According to DFT (r2SCAN), TiVC$_{2}$ [Pmmn] (spin-orbit: if heavy) has an Allen-Dynes logarithmic average frequency ω$_{ln}$ (r2SCAN, any SOC correction included) of 30.7 meV, a λ$_{L}$ (clean limit) of 54 nm, a r2SCAN superconducting coherence length in the clean limit, including any spin-orbit correction of 27 nm, a spread of the SC gap Δ(k) over the FS (r2SCAN, incl. any SOC correction) of 70 % and a product λ⟨ω²⟩ of EPC constant and mean square phonon frequency in r2SCAN, with any SOC correction of 1483 meV².
At the DFT (r2SCAN) level, Mo$_{4}$Ge$_{3}$Si [R3] (spin-orbit: if heavy) shows an Allen-Dynes logarithmic average frequency ω$_{ln}$ (r2SCAN, any SOC correction included) of 13.8 meV, a λ$_{L}$ (clean limit) of 76 nm, a r2SCAN superconducting coherence length in the clean limit, including any spin-orbit correction of 22 nm, a spread of the SC gap Δ(k) over the FS (r2SCAN, incl. any SOC correction) of 16 % and a product λ⟨ω²⟩ of EPC constant and mean square phonon frequency in r2SCAN, with any SOC correction of 306 meV².
According to DFT (r2SCAN), TiMo$_{2}$ [P$\bar{3}$m1] (spin-orbit: if heavy) has an Allen-Dynes logarithmic average frequency ω$_{ln}$ (r2SCAN, any SOC correction included) of 21.9 meV, a clean-limit λ$_{L}$ (r2SCAN, SOC-corrected where applicable) of 40 nm, a r2SCAN superconducting coherence length in the clean limit, including any spin-orbit correction of 228 nm, a spread of the SC gap Δ(k) over the FS (r2SCAN, incl. any SOC correction) of 66 % and a product λ⟨ω²⟩ of EPC constant and mean square phonon frequency in r2SCAN, with any SOC correction of 298 meV².
At the DFT (r2SCAN) level, YZr$_{2}$N$_{3}$ [I4/mmm] (spin-orbit: if heavy) shows an Allen-Dynes logarithmic average frequency ω$_{ln}$ (r2SCAN, any SOC correction included) of 26.1 meV, a λ$_{L}$ (clean limit) of 44 nm, a r2SCAN superconducting coherence length in the clean limit, including any spin-orbit correction of 52 nm, a spread of the SC gap Δ(k) over the FS (r2SCAN, incl. any SOC correction) of 89 % and a product λ⟨ω²⟩ of EPC constant and mean square phonon frequency in r2SCAN, with any SOC correction of 1026 meV².
At the DFT (r2SCAN) level, TcRuSi [Pnma] (spin-orbit: if heavy) shows an Allen-Dynes logarithmic average frequency ω$_{ln}$ (r2SCAN, any SOC correction included) of 20.0 meV, a clean-limit λ$_{L}$ (r2SCAN, SOC-corrected where applicable) of 81 nm, a r2SCAN superconducting coherence length in the clean limit, including any spin-orbit correction of 42 nm, a spread of the SC gap Δ(k) over the FS (r2SCAN, incl. any SOC correction) of 27 % and a product λ⟨ω²⟩ of EPC constant and mean square phonon frequency in r2SCAN, with any SOC correction of 370 meV².
According to DFT (r2SCAN), Sc$_{3}$Zr$_{2}$Mo$_{4}$C$_{9}$ [R$\bar{3}$m] (spin-orbit: if heavy) has an Allen-Dynes logarithmic average frequency ω$_{ln}$ (r2SCAN, any SOC correction included) of 26.3 meV, a clean-limit λ$_{L}$ (r2SCAN, SOC-corrected where applicable) of 86 nm, a r2SCAN superconducting coherence length in the clean limit, including any spin-orbit correction of 7 nm, a spread of the SC gap Δ(k) over the FS (r2SCAN, incl. any SOC correction) of 48 % and a product λ⟨ω²⟩ of EPC constant and mean square phonon frequency in r2SCAN, with any SOC correction of 1883 meV².
According to DFT (r2SCAN), CaAl$_{3}$ [P6$_{3}$/mmc] (spin-orbit: if heavy) has an Allen-Dynes logarithmic average frequency ω$_{ln}$ (r2SCAN, any SOC correction included) of 20.8 meV, a clean-limit λ$_{L}$ (r2SCAN, SOC-corrected where applicable) of 58 nm, a r2SCAN superconducting coherence length in the clean limit, including any spin-orbit correction of 271 nm, a spread of the SC gap Δ(k) over the FS (r2SCAN, incl. any SOC correction) of 24 % and a product λ⟨ω²⟩ of EPC constant and mean square phonon frequency in r2SCAN, with any SOC correction of 322 meV².